aqueous cleavage of the Si-O bond of Si(OH)3-OB(OH)3⁻ (a cluster model of borosilicate glass) by water (helped by H3PO4), associative attack at 1 molar etchant, with 3 more water molecules included explicitly by ωB97M-V/SMD//B3LYP-D4 (remark: this method missed its lab check) -> gas-phase electronic contribution to the activation free energy at 25 °C 154.2 kJ/mol, implicit solvation contribution to the free energy barrier at 25 °C -75.8 kJ/mol, zero-point energy contribution to the Gibbs free energy of activation at 25 °C -6.9 kJ/mol, thermal enthalpy component of the free energy barrier at 25 °C -3.5 kJ/mol, ΔG‡ − ΔH‡ at 25 °C (entropic term, −TΔS‡) 6.8 kJ/mol
the aqueous oxidation of the Si-Si bond of SiH2(SiH3)-SiH3 (a cluster model of silicon) by H2O2 with H3O⁺, 3 further explicit waters, etchant at 1 mol/L, its parts already together, one-step oxidation by ωB97M-V/SMD//B3LYP-D4 (remark: this method missed its lab check; probably too high, as this functional overestimates saddles with a long O-O bond) -> gas-phase electronic contribution to the activation free energy at 25 °C 56.8 kJ/mol, implicit solvation contribution to the free energy barrier at 25 °C 40.5 kJ/mol, zero-point energy contribution to the Gibbs free energy of activation at 25 °C -4.1 kJ/mol, thermal enthalpy component of the free energy barrier at 25 °C 2.2 kJ/mol, ΔG‡ − ΔH‡ at 25 °C (entropic term, −TΔS‡) 44.8 kJ/mol
aqueous In–Sb oxidation reaction between Br₂ and the InCl₂(H₂O)–SbH₂ molecular cluster model of InSb, oxidation by a one-step mechanism, 1 mol dm⁻³ etchant, 3 explicit water molecules added by ωB97M-V/SMD//B3LYP-D4 (remark: this method missed its lab check; rough, as its top isn't a saddle; B3LYP-D4 and ωB97M-V disagree, so the saddle may be misplaced; the metal has fewer neighbors than in many solids, so may react far more easily than its film; the metal may hold too few waters; ωB97M-V's barriers on metals are below measured ones) -> gas-phase electronic contribution to the activation free energy at 25 °C -33.6 kJ/mol, implicit solvation contribution to the free energy barrier at 25 °C 10.9 kJ/mol, zero-point energy contribution to the Gibbs free energy of activation at 25 °C 5.9 kJ/mol, thermal enthalpy component of the free energy barrier at 25 °C -0.8 kJ/mol, ΔG‡ − ΔH‡ at 25 °C (entropic term, −TΔS‡) 61.3 kJ/mol
reaction In(OH)₂(H₂O)-AsH₂ + CH3COOH (aq, In-As cleavage, InAs cluster model), 3 added explicit waters, c(etchant) = 1 mol/L, via initial addition of the new group to the metal by ωB97M-V/SMD//B3LYP-D4 (remark: this method missed its lab check; the metal has fewer neighbors than in many solids, so may react far more easily than its film; the metal may hold too few waters; ωB97M-V's barriers on metals are below measured ones) -> gas-phase electronic contribution to the activation free energy at 25 °C 136.7 kJ/mol, implicit solvation contribution to the free energy barrier at 25 °C -17.3 kJ/mol, zero-point energy contribution to the Gibbs free energy of activation at 25 °C -18.1 kJ/mol, thermal enthalpy component of the free energy barrier at 25 °C -0.3 kJ/mol, ΔG‡ − ΔH‡ at 25 °C (entropic term, −TΔS‡) -1.8 kJ/mol
hydrolysis of Si(NH₂)₃–NHCH₃ (a cluster mimicking SiCN) at the Si–N bond promoted by H₃PO₄(aq), associative attack at 1 molar etchant, with 3 more water molecules included explicitly by ωB97M-V/SMD//B3LYP-D4 (remark: this method missed its lab check; probably overstates the barrier, as another protonated group would leave first; another path, with a much lower barrier, may be taken instead; ωB97M-V's Si-N barriers are far below those from measured etch rates) -> gas-phase electronic contribution to the activation free energy at 25 °C -9.1 kJ/mol, implicit solvation contribution to the free energy barrier at 25 °C 65.0 kJ/mol, zero-point energy contribution to the Gibbs free energy of activation at 25 °C -9.3 kJ/mol, thermal enthalpy component of the free energy barrier at 25 °C 1.2 kJ/mol, ΔG‡ − ΔH‡ at 25 °C (entropic term, −TΔS‡) -4.0 kJ/mol
the aqueous cleavage of the Nb-N bond of NbO(OH)2-NHNbO(OH)2 (a cluster model of the oxidised surface of a nitride of Nb) by HF, 3 further explicit waters, etchant at 1 mol/L, a path on which the metal first binds the new group by ωB97M-V/SMD//B3LYP-D4 (remark: this method missed its lab check; the metal has fewer neighbors than in many solids, so may react far more easily than its film; the metal may hold too few waters; ωB97M-V's barriers on metals are below measured ones; forms with a further bridge, which can be much lower, were left out) -> gas-phase electronic contribution to the activation free energy at 25 °C 45.1 kJ/mol, implicit solvation contribution to the free energy barrier at 25 °C 5.9 kJ/mol, zero-point energy contribution to the Gibbs free energy of activation at 25 °C -7.6 kJ/mol, thermal enthalpy component of the free energy barrier at 25 °C -0.1 kJ/mol, ΔG‡ − ΔH‡ at 25 °C (entropic term, −TΔS‡) -1.0 kJ/mol
Ge–N bond scission in Ge(OH)₃-NH₂ (oxidized Ge nitride surface cluster) by aqueous HF in the presence of H₃O⁺, 3 additional explicit water molecules, 1 M preassociated etchant, associative pathway by ωB97M-V/SMD//B3LYP-D4 (remark: this method missed its lab check) -> gas-phase electronic contribution to the activation free energy at 25 °C 72.3 kJ/mol, implicit solvation contribution to the free energy barrier at 25 °C -9.3 kJ/mol, zero-point energy contribution to the Gibbs free energy of activation at 25 °C -7.8 kJ/mol, thermal enthalpy component of the free energy barrier at 25 °C 1.5 kJ/mol, ΔG‡ − ΔH‡ at 25 °C (entropic term, −TΔS‡) -3.1 kJ/mol
aqueous oxidation of the Si-H bond of Si(OSiH3)2(SiH3)-H (a cluster model of silicon's native oxide) by H2O2, microsolvated by 3 additional H2O, c(etchant) = 1 mol/L, oxidation in multiple steps by ωB97M-V/SMD//B3LYP-D4 (remark: this method missed its lab check) -> gas-phase electronic contribution to the activation free energy at 25 °C 51.2 kJ/mol, implicit solvation contribution to the free energy barrier at 25 °C 11.4 kJ/mol, zero-point energy contribution to the Gibbs free energy of activation at 25 °C -2.5 kJ/mol, thermal enthalpy component of the free energy barrier at 25 °C -2.8 kJ/mol, ΔG‡ − ΔH‡ at 25 °C (entropic term, −TΔS‡) 60.0 kJ/mol
splitting of the Si–F bond in SiH₂(SiH₃)–F (a cluster mimicking Si after halogen-based etching) by molecular water under aqueous conditions, associative route in pure H₂O, 3 explicit waters in addition to the reactants by ωB97M-V/SMD//B3LYP-D4 (remark: this method missed its lab check) -> gas-phase electronic contribution to the activation free energy at 25 °C 82.6 kJ/mol, implicit solvation contribution to the free energy barrier at 25 °C -63.9 kJ/mol, zero-point energy contribution to the Gibbs free energy of activation at 25 °C 5.2 kJ/mol, thermal enthalpy component of the free energy barrier at 25 °C -2.5 kJ/mol, ΔG‡ − ΔH‡ at 25 °C (entropic term, −TΔS‡) 45.1 kJ/mol
aqueous cleavage of the Si-O bond of Si(CH3)3-OSiH3 (a cluster model of a low-k organosilicate) by water (helped by H2PO4⁻), adduct-free direct pathway, 1 M etchant, 3 added explicit waters by ωB97M-V/SMD//B3LYP-D4 (remark: this method missed its lab check) -> gas-phase electronic contribution to the activation free energy at 25 °C 211.7 kJ/mol, implicit solvation contribution to the free energy barrier at 25 °C -128.4 kJ/mol, zero-point energy contribution to the Gibbs free energy of activation at 25 °C -2.5 kJ/mol, thermal enthalpy component of the free energy barrier at 25 °C 4.1 kJ/mol, ΔG‡ − ΔH‡ at 25 °C (entropic term, −TΔS‡) 43.8 kJ/mol
nucleophilic cleavage by F⁻ of the Si–N bond in the Si(NH₂)₃-NHSi(NH₂)₃ cluster model of Si3N4 in aqueous media, associative attack at 1 molar etchant, with 3 more water molecules included explicitly by ωB97M-V/SMD//B3LYP-D4 (remark: this method missed its lab check; ωB97M-V's Si-N barriers are far below those from measured etch rates) -> gas-phase electronic contribution to the activation free energy at 25 °C -44.4 kJ/mol, implicit solvation contribution to the free energy barrier at 25 °C 41.9 kJ/mol, zero-point energy contribution to the Gibbs free energy of activation at 25 °C 12.5 kJ/mol, thermal enthalpy component of the free energy barrier at 25 °C -9.7 kJ/mol, ΔG‡ − ΔH‡ at 25 °C (entropic term, −TΔS‡) 77.1 kJ/mol
aqueous cleavage of the Hf-O bond of Hf(OH)3-OTi(OH)3 (a cluster model of doped or mixed HfO2) by HF2⁻, 3 added explicit waters, c(etchant) = 1 mol/L, via initial addition of the new group to the metal by ωB97M-V/SMD//B3LYP-D4 (remark: this method missed its lab check; another path, with a much lower barrier, may be taken instead; the metal has fewer neighbors than in many solids, so may react far more easily than its film; the metal may hold too few waters; ωB97M-V's barriers on metals are below measured ones; forms with a further bridge, which can be much lower, were left out) -> gas-phase electronic contribution to the activation free energy at 25 °C 77.6 kJ/mol, implicit solvation contribution to the free energy barrier at 25 °C -3.2 kJ/mol, zero-point energy contribution to the Gibbs free energy of activation at 25 °C -5.5 kJ/mol, thermal enthalpy component of the free energy barrier at 25 °C -1.1 kJ/mol, ΔG‡ − ΔH‡ at 25 °C (entropic term, −TΔS‡) 1.4 kJ/mol
Si-O bond breaking by HF(aq) in SiO₂ modeled as a SiF₃-OSi(OH)F₂ cluster, associative attack at 1 molar etchant, with 3 more water molecules included explicitly by ωB97M-V/SMD//B3LYP-D4 (remark: this method missed its lab check) -> gas-phase electronic contribution to the activation free energy at 25 °C 0.1 kJ/mol, implicit solvation contribution to the free energy barrier at 25 °C -38.7 kJ/mol, zero-point energy contribution to the Gibbs free energy of activation at 25 °C 4.3 kJ/mol, thermal enthalpy component of the free energy barrier at 25 °C -1.1 kJ/mol, ΔG‡ − ΔH‡ at 25 °C (entropic term, −TΔS‡) 56.2 kJ/mol
the aqueous oxidation of the Si-H bond of SiH(GeH3)2-H (a cluster model of SiGe) by H2O2, 3 further explicit waters, etchant at 1 mol/L, multistep oxidation by ωB97M-V/SMD//B3LYP-D4 (remark: this method missed its lab check) -> gas-phase electronic contribution to the activation free energy at 25 °C 79.9 kJ/mol, implicit solvation contribution to the free energy barrier at 25 °C 20.0 kJ/mol, zero-point energy contribution to the Gibbs free energy of activation at 25 °C -4.3 kJ/mol, thermal enthalpy component of the free energy barrier at 25 °C 1.3 kJ/mol, ΔG‡ − ΔH‡ at 25 °C (entropic term, −TΔS‡) 48.6 kJ/mol
aqueous Si-Ge oxidation by CH3CO3H (SiGe cluster model: SiH₂(OH)-Ge(GeH₃)₃), microsolvated by 3 additional H2O, c(etchant) = 1 mol/L, oxidation in multiple steps by ωB97M-V/SMD//B3LYP-D4 (remark: this method missed its lab check; ωB97M-V's barriers for Ge and SiGe are far above those from measured etch rates) -> gas-phase electronic contribution to the activation free energy at 25 °C 18.2 kJ/mol, implicit solvation contribution to the free energy barrier at 25 °C -12.5 kJ/mol, zero-point energy contribution to the Gibbs free energy of activation at 25 °C 7.3 kJ/mol, thermal enthalpy component of the free energy barrier at 25 °C -0.9 kJ/mol, ΔG‡ − ΔH‡ at 25 °C (entropic term, −TΔS‡) 61.5 kJ/mol
aqueous cleavage of the Si-N bond of Si(NH2)2F-NHSiH3 (a cluster model of silicon nitride) by HO2⁻ (keeping its O-O bond), associative attack at 1 molar etchant, with 3 more water molecules included explicitly by ωB97M-V/SMD//B3LYP-D4 (remark: this method missed its lab check; probably overstates the barrier, as another protonated group would leave first; ωB97M-V's Si-N barriers are far below those from measured etch rates) -> gas-phase electronic contribution to the activation free energy at 25 °C 13.1 kJ/mol, implicit solvation contribution to the free energy barrier at 25 °C 39.5 kJ/mol, zero-point energy contribution to the Gibbs free energy of activation at 25 °C -7.5 kJ/mol, thermal enthalpy component of the free energy barrier at 25 °C -1.1 kJ/mol, ΔG‡ − ΔH‡ at 25 °C (entropic term, −TΔS‡) 2.3 kJ/mol
aqueous cleavage of the Si-O bond of SiF3-OPO(OH)2 (a cluster model of phosphosilicate glass) by F⁻, associative attack at 1 molar etchant, with 3 more water molecules included explicitly by ωB97M-V/SMD//B3LYP-D4 (remark: this method missed its lab check) -> gas-phase electronic contribution to the activation free energy at 25 °C 52.6 kJ/mol, implicit solvation contribution to the free energy barrier at 25 °C -3.1 kJ/mol, zero-point energy contribution to the Gibbs free energy of activation at 25 °C -12.0 kJ/mol, thermal enthalpy component of the free energy barrier at 25 °C -1.2 kJ/mol, ΔG‡ − ΔH‡ at 25 °C (entropic term, −TΔS‡) 0.8 kJ/mol
Si–O bond cleavage in Si(OH)₂F-OSiH₃ (a cluster model of SiO₂) by aqueous NH₂OH attacking through its O atom, associative attack at 1 molar etchant, with 3 more water molecules included explicitly by ωB97M-V/SMD//B3LYP-D4 (remark: this method missed its lab check) -> gas-phase electronic contribution to the activation free energy at 25 °C 2.3 kJ/mol, implicit solvation contribution to the free energy barrier at 25 °C 4.6 kJ/mol, zero-point energy contribution to the Gibbs free energy of activation at 25 °C 8.4 kJ/mol, thermal enthalpy component of the free energy barrier at 25 °C -2.9 kJ/mol, ΔG‡ − ΔH‡ at 25 °C (entropic term, −TΔS‡) 60.5 kJ/mol
hydrolysis of Si(OSiH₃)(OH)F–OSiH₃ (a cluster mimicking SiO₂) at the Si–O bond promoted by H₃PO₄(aq), associative attack at 1 molar etchant, with 3 more water molecules included explicitly by ωB97M-V/SMD//B3LYP-D4 (remark: this method missed its lab check) -> gas-phase electronic contribution to the activation free energy at 25 °C -55.0 kJ/mol, implicit solvation contribution to the free energy barrier at 25 °C 43.7 kJ/mol, zero-point energy contribution to the Gibbs free energy of activation at 25 °C 13.1 kJ/mol, thermal enthalpy component of the free energy barrier at 25 °C -4.4 kJ/mol, ΔG‡ − ΔH‡ at 25 °C (entropic term, −TΔS‡) 67.1 kJ/mol
the aqueous cleavage of the Si-N bond of Si(OH)3-NHSiF3 (a cluster model of silicon nitride) by HF, 3 further explicit waters, etchant at 1 mol/L, associative path by ωB97M-V/SMD//B3LYP-D4 (remark: this method missed its lab check; ωB97M-V's Si-N barriers are far below those from measured etch rates) -> gas-phase electronic contribution to the activation free energy at 25 °C -6.4 kJ/mol, implicit solvation contribution to the free energy barrier at 25 °C -6.1 kJ/mol, zero-point energy contribution to the Gibbs free energy of activation at 25 °C 12.7 kJ/mol, thermal enthalpy component of the free energy barrier at 25 °C -3.7 kJ/mol, ΔG‡ − ΔH‡ at 25 °C (entropic term, −TΔS‡) 60.0 kJ/mol
scission of the Si–Si bond in the Si native oxide model cluster SiH(OSiH₃)(SiH₃)-SiH₃ by aqueous OH⁻, associative attack at 1 molar etchant, with 3 more water molecules included explicitly by ωB97M-V/SMD//B3LYP-D4 (remark: this method missed its lab check; rough, as its top isn't a saddle) -> gas-phase electronic contribution to the activation free energy at 25 °C -33.4 kJ/mol, implicit solvation contribution to the free energy barrier at 25 °C 8.9 kJ/mol, zero-point energy contribution to the Gibbs free energy of activation at 25 °C 7.5 kJ/mol, thermal enthalpy component of the free energy barrier at 25 °C 1.9 kJ/mol, ΔG‡ − ΔH‡ at 25 °C (entropic term, −TΔS‡) 48.3 kJ/mol
aqueous cleavage of the Si-O bond of SiF2-O in the ring SiF2O(SiH2O)3 (a cluster model of SiO2) by acid hydrolysis with H3O⁺, associative attack at 1 molar etchant, with 3 more water molecules included explicitly by ωB97M-V/SMD//B3LYP-D4 (remark: this method missed its lab check; probably too high, as the hydronium must stay beside the bond) -> gas-phase electronic contribution to the activation free energy at 25 °C 86.9 kJ/mol, implicit solvation contribution to the free energy barrier at 25 °C -80.0 kJ/mol, zero-point energy contribution to the Gibbs free energy of activation at 25 °C 7.2 kJ/mol, thermal enthalpy component of the free energy barrier at 25 °C -8.2 kJ/mol, ΔG‡ − ΔH‡ at 25 °C (entropic term, −TΔS‡) 74.4 kJ/mol
aqueous-phase Si–C bond cleavage by H2O in Si(OH)F₂-CH₂SiH₃ (SiC or SiCO cluster model), associative route in pure H₂O, 3 explicit waters in addition to the reactants by ωB97M-V/SMD//B3LYP-D4 (remark: this method missed its lab check) -> gas-phase electronic contribution to the activation free energy at 25 °C 155.4 kJ/mol, implicit solvation contribution to the free energy barrier at 25 °C -42.1 kJ/mol, zero-point energy contribution to the Gibbs free energy of activation at 25 °C 0.0 kJ/mol, thermal enthalpy component of the free energy barrier at 25 °C -2.0 kJ/mol, ΔG‡ − ΔH‡ at 25 °C (entropic term, −TΔS‡) 48.8 kJ/mol
Ge–Ge bond scission in Ge(GeH₃)(OH)₂-GeH₃ (Ge cluster model) by aqueous OH⁻ in the presence of N(CH₃)₄⁺, 3 additional explicit water molecules, 1 M preassociated etchant, associative pathway by ωB97M-V/SMD//B3LYP-D4 (remark: this method missed its lab check; ωB97M-V's barriers for Ge and SiGe are far above those from measured etch rates) -> gas-phase electronic contribution to the activation free energy at 25 °C -118.1 kJ/mol, implicit solvation contribution to the free energy barrier at 25 °C 124.5 kJ/mol, zero-point energy contribution to the Gibbs free energy of activation at 25 °C -1.9 kJ/mol, thermal enthalpy component of the free energy barrier at 25 °C -1.6 kJ/mol, ΔG‡ − ΔH‡ at 25 °C (entropic term, −TΔS‡) 60.1 kJ/mol
Si-O bond-breaking step in wet etching of SiO₂ (modeled by the Si(OSiH₃)₃-OH cluster) by liquid water, associative route in pure H₂O, 3 explicit waters in addition to the reactants by ωB97M-V/SMD//B3LYP-D4 (remark: this method missed its lab check) -> gas-phase electronic contribution to the activation free energy at 25 °C 6.2 kJ/mol, implicit solvation contribution to the free energy barrier at 25 °C 7.6 kJ/mol, zero-point energy contribution to the Gibbs free energy of activation at 25 °C 14.4 kJ/mol, thermal enthalpy component of the free energy barrier at 25 °C -6.7 kJ/mol, ΔG‡ − ΔH‡ at 25 °C (entropic term, −TΔS‡) 60.2 kJ/mol
oxidation of the Ge–H bond in the germanium cluster model GeH(GeH₃)₂-H by HO₂⁻ in water, 1 further explicit water, etchant at 1 mol/L, one-step oxidation by ωB97M-V/SMD//B3LYP-D4 (remark: this method missed its lab check; probably too high, as this functional overestimates saddles with a long O-O bond; with so few waters the separated reactants lie too high, so the etchant seems too reactive; ωB97M-V's barriers for Ge and SiGe are far above those from measured etch rates) -> gas-phase electronic contribution to the activation free energy at 25 °C 32.3 kJ/mol, implicit solvation contribution to the free energy barrier at 25 °C 57.1 kJ/mol, zero-point energy contribution to the Gibbs free energy of activation at 25 °C -4.4 kJ/mol, thermal enthalpy component of the free energy barrier at 25 °C 3.1 kJ/mol, ΔG‡ − ΔH‡ at 25 °C (entropic term, −TΔS‡) 40.7 kJ/mol
aqueous Ti–N bond cleavage by H₂O₂ (O–O bond intact) in the Ti(OH)₃-NHTi(OH)₃ cluster model of an oxidized titanium nitride surface, 3 added explicit waters, c(etchant) = 1 mol/L, via initial addition of the new group to the metal by ωB97M-V/SMD//B3LYP-D4 (remark: this method missed its lab check; the metal has fewer neighbors than in many solids, so may react far more easily than its film; the metal may hold too few waters; ωB97M-V's barriers on metals are below measured ones; forms with a further bridge, which can be much lower, were left out) -> gas-phase electronic contribution to the activation free energy at 25 °C 54.0 kJ/mol, implicit solvation contribution to the free energy barrier at 25 °C 16.1 kJ/mol, zero-point energy contribution to the Gibbs free energy of activation at 25 °C -16.5 kJ/mol, thermal enthalpy component of the free energy barrier at 25 °C 1.8 kJ/mol, ΔG‡ − ΔH‡ at 25 °C (entropic term, −TΔS‡) -5.3 kJ/mol
oxidation of SiH₂(OH)-Si(SiH₃)₂GeH₃ (a cluster analogue of SiGe) at its Si-Si linkage by H₂O₂ in aqueous media, microsolvated by 3 additional H2O, c(etchant) = 1 mol/L, oxidation in multiple steps by ωB97M-V/SMD//B3LYP-D4 (remark: this method missed its lab check) -> gas-phase electronic contribution to the activation free energy at 25 °C -21.8 kJ/mol, implicit solvation contribution to the free energy barrier at 25 °C 47.7 kJ/mol, zero-point energy contribution to the Gibbs free energy of activation at 25 °C 2.9 kJ/mol, thermal enthalpy component of the free energy barrier at 25 °C -1.9 kJ/mol, ΔG‡ − ΔH‡ at 25 °C (entropic term, −TΔS‡) 58.7 kJ/mol
the aqueous cleavage of the Si-Si bond of Si(OSiH3)2(SiH3)-SiH3 (a cluster model of silicon under its native oxide) by OH⁻, 3 further explicit waters, etchant at 1 mol/L, associative path by ωB97M-V/SMD//B3LYP-D4 (remark: this method missed its lab check; rough, as its top isn't a saddle) -> gas-phase electronic contribution to the activation free energy at 25 °C -36.2 kJ/mol, implicit solvation contribution to the free energy barrier at 25 °C 6.2 kJ/mol, zero-point energy contribution to the Gibbs free energy of activation at 25 °C 10.4 kJ/mol, thermal enthalpy component of the free energy barrier at 25 °C 0.2 kJ/mol, ΔG‡ − ΔH‡ at 25 °C (entropic term, −TΔS‡) 55.5 kJ/mol
Ge–H bond oxidation in GeH₃-H by aqueous H₂O₂, oxidation by a one-step mechanism, 1 mol dm⁻³ etchant, 3 explicit water molecules added by ωB97M-V/SMD//B3LYP-D4 (remark: this method missed its lab check; B3LYP-D4 and ωB97M-V disagree, so the saddle may be misplaced; probably too high, as this functional overestimates saddles with a long O-O bond; ωB97M-V's barriers for Ge and SiGe are far above those from measured etch rates) -> gas-phase electronic contribution to the activation free energy at 25 °C 106.0 kJ/mol, implicit solvation contribution to the free energy barrier at 25 °C 37.0 kJ/mol, zero-point energy contribution to the Gibbs free energy of activation at 25 °C -8.7 kJ/mol, thermal enthalpy component of the free energy barrier at 25 °C 1.4 kJ/mol, ΔG‡ − ΔH‡ at 25 °C (entropic term, −TΔS‡) 34.4 kJ/mol
aqueous cleavage of the Ti-O bond of Ti(OH)3-OSi(OH)3 (a cluster model of a silicate of Ti) by water, hydrolytic cleavage in neat water with 3 additional explicit waters by ωB97M-V/SMD//B3LYP-D4 (remark: this method missed its lab check; the metal has fewer neighbors than in many solids, so may react far more easily than its film; the metal may hold too few waters; ωB97M-V's barriers on metals are below measured ones; forms with a further bridge, which can be much lower, were left out) -> gas-phase electronic contribution to the activation free energy at 25 °C 33.7 kJ/mol, implicit solvation contribution to the free energy barrier at 25 °C 5.4 kJ/mol, zero-point energy contribution to the Gibbs free energy of activation at 25 °C -6.7 kJ/mol, thermal enthalpy component of the free energy barrier at 25 °C -0.7 kJ/mol, ΔG‡ − ΔH‡ at 25 °C (entropic term, −TΔS‡) 0.3 kJ/mol
the aqueous cleavage of the Si-Si bond of SiH(SiH3)2-SiH3 (a cluster model of silicon) by water (helped by HF), 3 further explicit waters, etchant at 1 mol/L, direct path with no adduct by ωB97M-V/SMD//B3LYP-D4 (remark: this method missed its lab check) -> gas-phase electronic contribution to the activation free energy at 25 °C 165.3 kJ/mol, implicit solvation contribution to the free energy barrier at 25 °C -56.2 kJ/mol, zero-point energy contribution to the Gibbs free energy of activation at 25 °C -8.6 kJ/mol, thermal enthalpy component of the free energy barrier at 25 °C -1.0 kJ/mol, ΔG‡ − ΔH‡ at 25 °C (entropic term, −TΔS‡) 54.1 kJ/mol